Calculated properties

Crystal & Functional & Energy relative to the initial configuration [eV] \\
\hline
MoS2 monolayer with 3 S removed and 1 C and 1 H added (configuration 858823) & r2SCAN & 0.14 \\
GaN: the GaN(10−10) surface with 2 O and 1 H added, and 1 N removed, structure 05125d & r2SCAN & -0.36 \\
Si: silicon with 1 P added and 3 Si removed, in charge state +1, structure e8015f & r2SCAN & -0.69 \\
SiC: 4H-SiC with 3 H added and 1 Si removed, in charge state +1, structure d53a2e & PBEsol & -1.14 \\